formula, space group, system, functional, result
silver gallium germanide (AgGa₂Ge), P4/mmm, -, DFT-PBEsol, C33 98.88 GPa; C44 8.99 GPa; ħω_p (directional average) 9.382 eV; basal-plane Drude plasma energy ħω_p 9.178 eV; ω_p ∥ c 9.777 eV; direction-averaged ρλ 7.626 10⁻¹⁶ Ω m²
SiGeC₃, Cm, -, DFT-PBEsol, electron effective mass m* 0.67 m_e
O3-lithium chromium oxide, -, -, vdW-DF-cx, magnetization M 0.75 μB per atom
BaCaBiTaO₆, R3, -, DFT-r2SCAN, mean atomic volume 15.0 Å³ per atom
intermetallic MoMn₂Pt, C2/m, -, DFT-PBEsol, magnetization M 0.46 μB per atom
Ni2In, Fd-3m, -, PET-OMat-S (machine-learned potential), polycrystalline P-wave velocity 4.461 km/s; transverse acoustic velocity v_T in polycrystalline form 2.010 km/s; Debye temperature derived from elastic moduli 280.1 K
B5As2P3, R3m, -, r2SCAN+D3(BJ)-ATM, calculated E_g 1.18 eV
intermetallic TaAl₂, P6/mmm, lattice parameters set to ZrAl₂ values, DFT-HSE06, D(E) averaged from about 0.2 eV below to about 0.2 eV above E_F 0.872 states/eV per atom; average Fermi velocity 3.914 10⁵ m/s